{"compound": "gas-phase dissociative electron attachment e⁻ + TeH(OSiMe3) → TeH⁻ + OSiMe3", "method": "PBE0-D3(BJ)//ωB97X-D3(BJ)", "remark": "not checked against measurements", "Eth (thermochemical, 0 K) [eV]": 0.55}
{"compound": "the gas-phase ion-pair formation e⁻ + RuClBr2 → RuClBr⁺ + Br⁻ + e⁻", "method": "ωB97M-V//ωB97X-D3(BJ)", "remark": "not checked against measurements", "Eth (thermochemical, 0 K) [eV]": 8.11}
{"compound": "reaction SiH(OH)2(g) + e⁻ → SiH(OH)⁻(g) + OH(g)", "method": "B2GP-PLYP-D3(BJ)//ωB97X-D3(BJ)", "remark": "not checked against measurements", "Eth (thermochemical, 0 K) [eV]": 3.71}
{"compound": "gas-phase DEA pathway from Fe(CO)2(NO) to the fragment anion NO⁻ and its neutral counterpart Fe(CO)2", "method": "r2SCAN-D4//ωB97X-D3(BJ)", "remark": "not checked against measurements; the double hybrid and the other functionals disagree", "Eth (thermochemical, 0 K) [eV]": 2.70}